Computed values

amorphous GeS2 network, reaction Ge-S + HCl → Ge-Cl + H-S of one molecule with one Ge-S bond, once reacted, at one 2.14-Å bond, selected as giving a low product energy, whose attacked Ge carries 3 S and whose leaving S carries 2 Ge set at 104° to the bond
functional: r2SCAN+rVV10
remark: a learned potential made the glass; the molecule splits at another bond first; the attacked bond doesn't fully break
r(Ge_attacked–S_leaving): 2.34 Å
distance between the attacked Ge and the Cl of the molecule: 2.13 Å
distance between the Cl of the molecule and the transferred H: 3.28 Å
r(leaving S···transferred H): 1.36 Å